DFT results

With r²SCAN, we obtain for an O atom (bonded to 3 In; 3.25 Å from the defect) at an O vacancy (charge 0; the missing O was bonded to 3 In and 1 Ga; nearest metals Ga at 1.8 Å, In at 2.0 Å, In at 2.3 Å, In at 2.6 Å and Ga at 3.6 Å) in InGaZnO4 in the amorphous state (remark: such values missed their lab check; a learned potential made the glass; it may ionize in a larger cell) a nuclear quadrupole coupling constant C_Q of ¹⁷O of 4.50 MHz and an electric field gradient asymmetry parameter of 0.59.